First-principles data

monoclinic HfO2 (space group P21/c), interstitial Ti, net spin 1 μB at charge +3 and 0 μB at charge +2
functional: DD-r²SCAN
remark: the spin is unsure; a lower electronic state was found; such values missed their lab check
photon energy of vertical emission on electron capture at charge +3, if radiative: 1.85 eV
vertical absorption energy for exciting an electron from the defect at charge +2 to the conduction band: 3.83 eV